PaMo6S8 [R-3] by r2SCAN => ρ 6.49 g/cm3, E_hull (compound itself excluded from the hull) -51 meV per atom, cohesive energy per atom 5.27 eV atom⁻¹
tetragonal KCoO2 [No. 92] by r²SCAN+U => ρ 3.43 g/cm3, E_hull (compound itself excluded from the hull) 44 meV per atom [measured: KCoO2 (tetragonal, P4/nmm): density = 3.65 g/cm³ (powder, directly measured, not X-ray density)]
cubic Mn2TaGa [No. 225] by r2SCAN => ρ 10.29 g/cm3, cohesive energy per atom 4.46 eV atom⁻¹, electronic DOS g(EF) 0.68 per eV per atom
trigonal Li2Cu5S5 [No. 156] by r2SCAN => ρ 4.29 g/cm3, E_hull (compound itself excluded from the hull) 41 meV per atom, cohesive energy per atom 3.66 eV atom⁻¹, electronic DOS g(EF) 0.67 per eV per atom